First-principles data

[DFT-PBEsol] Mg2CdZnO4 (P4mm): static dielectric constant ε0 = 24.2
[DFT-PBEsol] ordered Cd₀.₅Mg₀.₂₅Zn₀.₂₅S₀.₇₅Te₀.₂₅ (Pm, no. 6) (remark: doubtful): static dielectric constant ε0 = 9.4